First-principles data

1. C-type lanthanum oxide, niobium replacing lanthanum (Nb_La) (site 1 of 2), 1 in 16: r2SCAN meta-GGA unit-cell parameter a 11.28 Å, average of the 6 shortest interatomic distances from the doping site 2.116 Å, ΔV_atom/V_atom -2.727 %
2. Mo3SnS7Te (P3m1, No. 156): r2SCAN+rVV10 unit-cell parameter a 3.321 Å, length of lattice vector c 25.11 Å
3. Pt2AuSn4 (R-3m, No. 166), aluminum replacing tin (Al_Sn) (6-fold site), 1 in 16: r2SCAN meta-GGA unit-cell parameter a 4.369 Å, length of lattice vector c 27.65 Å, average of the 6 shortest interatomic distances from the doping site 2.778 Å, ΔV_atom/V_atom -1.290 %
4. hexagonal pentatitanium trisilicide: DFT (PBEsol) unit-cell parameter a 7.402 Å, length of lattice vector c 5.071 Å [observed: a = 7.444, c = 5.143 Å (hexagonal)]
5. CrIrPt2 (P4/mmm, No. 123), copper replacing platinum (Cu_Pt), 1 in 16: r2SCAN meta-GGA unit-cell parameter a 3.845 Å, length of lattice vector c 3.878 Å, average of the 12 shortest interatomic distances from the doping site 2.700 Å, ΔV_atom/V_atom -0.599 %
6. ordered Hf0.5Ti0.5N (R-3m, No. 166), selenium replacing nitrogen (Se_N), 1 in 14: r2SCAN meta-GGA unit-cell parameter a 3.175 Å, length of lattice vector c 15.39 Å, average of the 6 shortest interatomic distances from the doping site 2.488 Å, ΔV_atom/V_atom 5.521 %
7. ordered Sn0.5Ge0.5S0.75Se1.25 (Pm, No. 6): HSE06+D3 unit-cell parameter a 6.254 Å, unit-cell parameter b 7.272 Å, length of lattice vector c 6.301 Å, calculated density 5.063 g/cm3, average nearest-neighbor distance ⟨dNN⟩ 2.499 Å, β angle of the conventional unit cell 90.92 °
8. MgAl2Se4 (I-42m, No. 121), antimony replacing selenium (Sb_Se), 1 in 20: r2SCAN meta-GGA unit-cell parameter a 5.479 Å, length of lattice vector c 11.98 Å, average of the 3 shortest interatomic distances from the doping site 2.670 Å, ΔV_atom/V_atom 1.596 %
9. SrMg2Rh (R3m, No. 160), calcium replacing magnesium (Ca_Mg) (site 1 of 2), 1 in 16: r2SCAN meta-GGA unit-cell parameter a 4.610 Å, length of lattice vector c 17.04 Å, average of the 6 shortest interatomic distances from the doping site 3.008 Å, ΔV_atom/V_atom 0.635 %
10. cubic Laves phase Mg2Th: DFT (PBEsol) unit-cell parameter a 8.460 Å [observed: a = 8.57 Å (C15, form stable at and above 800 C)]
11. Pt7Cu (Fm-3m), Pb substituting for Pt (next to 2 Cu and 10 Pt), 3.57% Pb: r2SCAN meta-GGA unit-cell parameter a 7.846 Å, average of the 12 shortest interatomic distances from the doping site 2.815 Å, ΔV_atom/V_atom 1.492 %
12. Mg2PtGaO6 (R3, No. 146): r2SCAN meta-GGA unit-cell parameter a 5.105 Å, length of lattice vector c 13.57 Å
13. Cu2GeSSe2 (Cm, No. 8): r2SCAN meta-GGA unit-cell parameter a 6.683 Å, unit-cell parameter b 11.57 Å, length of lattice vector c 3.914 Å, calculated density 5.275 g/cm3, average nearest-neighbor distance ⟨dNN⟩ 2.316 Å, Se–neighbour distance averaged over the 4 closest atoms 2.390 Å
14. CuP3O8 (C2/m, No. 12): HSE06 hybrid DFT unit-cell parameter a 7.724 Å, unit-cell parameter b 4.817 Å, length of lattice vector c 8.545 Å, calculated density 3.051 g/cm3, average nearest-neighbor distance ⟨dNN⟩ 1.552 Å, Cu–neighbour distance averaged over the 2 closest atoms 1.840 Å
15. RbGeSbBr6 (P312): HSE06 hybrid DFT unit-cell parameter a 7.277 Å, length of lattice vector c 7.716 Å
16. CdSiAsP (I2_12_12_1, No. 24): r2SCAN meta-GGA unit-cell parameter a 5.762 Å, unit-cell parameter b 5.844 Å, length of lattice vector c 10.71 Å
17. AgMnSnSe4 (Imma): DFT (PBEsol) unit-cell parameter a 7.509 Å, unit-cell parameter b 7.811 Å, length of lattice vector c 10.92 Å
18. Li2Sn2Se3 (P-1, No. 2), sodium replacing lithium (Na_Li), 1 in 10: DFT (PBEsol) unit-cell parameter a 4.279 Å, unit-cell parameter b 6.671 Å, length of lattice vector c 7.011 Å, average of the 6 shortest interatomic distances from the doping site 2.819 Å, ΔV_atom/V_atom 2.986 %
19. Au2Cu3 (R-3m, No. 166): r2SCAN meta-GGA unit-cell parameter a 4.887 Å, length of lattice vector c 10.79 Å, calculated density 13.05 g/cm3, average nearest-neighbor distance ⟨dNN⟩ 2.521 Å, smallest interatomic separation 2.443 Å
20. PtNi3Cu2Al4 (P3m1, No. 156): r2SCAN meta-GGA unit-cell parameter a 4.012 Å, length of lattice vector c 9.825 Å, calculated density 7.348 g/cm3, average nearest-neighbor distance ⟨dNN⟩ 2.393 Å, smallest interatomic separation 2.336 Å
21. HfNb2Sb (Cmcm, No. 63), tin replacing antimony (Sn_Sb), 5.56% Sn: r2SCAN meta-GGA unit-cell parameter a 4.378 Å, unit-cell parameter b 20.25 Å, length of lattice vector c 3.621 Å, average of the 9 shortest interatomic distances from the doping site 2.923 Å, ΔV_atom/V_atom 0.037 %
22. CaMg5Al2 (C2/m, No. 12): DFT (PBEsol) (remark: doubtful: a reported test of magnetic order or of stability may not show what is said of it) unit-cell parameter a 9.666 Å, unit-cell parameter b 11.36 Å, length of lattice vector c 3.566 Å
23. VRh3 (Pm-3m), Mn substituting for Rh, 1 in 24: r2SCAN meta-GGA unit-cell parameter a 3.774 Å, average of the 12 shortest interatomic distances from the doping site 2.672 Å, ΔV_atom/V_atom 0.040 %
24. Nb5Mo (Cmmm): r2SCAN meta-GGA unit-cell parameter a 3.271 Å, unit-cell parameter b 13.65 Å, length of lattice vector c 4.712 Å, calculated density 8.848 g/cm3, average nearest-neighbor distance ⟨dNN⟩ 2.764 Å, Nb–neighbour distance averaged over the 8 closest atoms 2.842 Å